Computed values

Q: What does r2SCAN give for CaIn8 (I4/mmm)?
A: The indium 5s occupation number per atom is 1.3, the indium 5s band centre (filled states only, Fermi level at zero) is -4.72 eV, the indium 5p occupation number per atom is 1.8 and the indium 5p band centre (filled states only, Fermi level at zero) is -3.41 eV.

Task: estimate the r2SCAN result for LaMnAl11 (C2/m).
Answer: aluminum 3p occupation number per atom 2.1 and aluminum 3p band centre (filled states only, Fermi level at zero) -4.10 eV